alpha-quartz SiO2 (P3221), Ag on Si's site, charge +1, spin 1, about C1 symmetry, nucleus: O with 1 Si at 1.63 Å and 1 Ag at 1.89 Å, 3.15 Å from the atom with the most spin
functional: r2SCAN on HSE06 geometries
remark: a lower, rearranged state exists; may be spin-contaminated
quadrupole coupling eQVzz/h of ¹⁷O: -8.34 MHz
net spin on the atom (in its Voronoi cell): 0.079 electrons

pristine (110) face of RuAl, ordered monolayer of the alkyne C6H10 (R-C≡CH → RCC* + ½ H2, R = butyl), 5.32 molecules/nm², 2 per cell
functional: optB88-vdW on rev-vdW-DF2 geometries
remark: not checked against measurements; r2SCAN+rVV10's magnetism here may be an artefact
reaction energy per molecule (from the uncoated surface and the gas, negative if favourable): -2.33 eV

AlH3(N(CH3)3) adsorbed on Al/Co-terminated CoAl(110) precovered with 14.3 Al per nm², A = 0.91 nm²
functional: rev-vdW-DF2
shortest bond from adsorbate Al to surface Al: 2.60 Å
shortest bond from adsorbate H to surface Al: 1.72 Å
Al-N bond length within the adsorbate: 2.09 Å
longest C-N bond length within the adsorbate: 1.49 Å
longest Al-H bond length within the adsorbate: 1.85 Å

4H-SiC (P63mc), S on Si's site, 4H polytype, charge -2, C1 symmetry, atom: the defect's S, with 2 C as neighbours
functional: HSE06 at r2SCAN's lattice
single-atom (Einstein) wavenumber (stiffest axis, with all other atoms held): 413 cm-1